With r2SCAN+rVV10, we obtain for NaTlPb₂Cl₈ in P2/m an electron effective mass of 1.80 m_e.

Calculations on rhombohedral nickel carbide with r²SCAN yield a resistivity times mean free path along worst axis of 12.4 ×10⁻¹⁶ Ω m².

Calculations on Fe₃Cm(BO₃)₄ in R32 with r2SCAN+U yield a formation energy of -2.46 eV/atom.

Calculations on CsLi₂I₃ in P-4m2 with r2SCAN+rVV10 yield a mean Bader basin volume (Cs) of 39.1 Å³, a mean Bader basin volume (Li) of 4.2 Å³ and a mean Bader basin volume (I) of 57.8 Å³.

With r²SCAN, we obtain for MoCr2Rh5 in I4/mmm a bulk modulus of 235 GPa.

Calculations on La₇GeN₅ in Cmcm with r²SCAN yield an electrons per atom (filled shells, La 5d) of 1.6, a band centre from the Fermi level (filled shells, La 5d) of -2.34 eV, an electrons per atom (filled shells, La 4f) of 0.2, a band centre from the Fermi level (filled shells, La 4f) of -2.25 eV, an electrons per atom (filled shells, Ge 4s) of 1.4 and a band centre from the Fermi level (filled shells, Ge 4s) of -7.82 eV.

With r²SCAN, we obtain for ScPdIn in P-62m an electrons per atom (filled shells, Sc 3d) of 1.7, a band centre from the Fermi level (filled shells, Sc 3d) of -1.90 eV, an electrons per atom (filled shells, Pd 4d) of 9.3, a band centre from the Fermi level (filled shells, Pd 4d) of -3.38 eV, an electrons per atom (filled shells, In 5s) of 1.2 and a band centre from the Fermi level (filled shells, In 5s) of -5.90 eV.

With r2SCAN+rVV10, we obtain for Rb₂CdBr₂Cl₂ in I4/mmm a nearest neighbours (Cd–Cl) of 2.60 Å, a nearest neighbours (Cd–Br) of 2.74 Å and a nearest neighbours (Rb–Br) of 3.39 Å.

With r²SCAN, we obtain for Sc₂ZrAl₃ in Imma an electrons per atom (filled shells, Sc 3d) of 1.9, a band centre from the Fermi level (filled shells, Sc 3d) of -1.63 eV, an electrons per atom (filled shells, Zr 4d) of 3.2, a band centre from the Fermi level (filled shells, Zr 4d) of -1.78 eV, an electrons per atom (filled shells, Al 3p) of 2.4 and a band centre from the Fermi level (filled shells, Al 3p) of -2.59 eV.

With r²SCAN, we obtain for YGa₃Si in C2/m (remark: metallic, and in good metals electrons carry most of the heat) a bulk over shear modulus of 1.84, a longitudinal sound speed of 4.69 km/s, a transverse sound speed of 2.63 km/s, a mean sound speed of 2.93 km/s, a Debye temperature of 325 K and a minimum lattice thermal conductivity of 0.77 W/(m K).

Calculations on HfAg₄ in I4/m with r²SCAN yield a width of hyperbolic range of 0.00 eV and a mean interband ε2 from 800 to 2500 nm of 30.

Calculations on ordered Cd₀.₈Zn₀.₂S in R3m with r²SCAN yield a gap slope with pressure of 33.9 meV/GPa, a theoretical gap slope with log volume of -2.12 eV, a theoretical least direct gap slope with log volume of -2.12 eV and a hydrostatic bulk modulus of 62.6 GPa.